With RPA@r²SCAN, we obtain for TaWNb₂Si₄P₄ (I4mm) a mixing energy relative to TaNbSi₂P₂ and WNbSi₂P₂ in the P4mm structure of -5.909 meV atom⁻¹.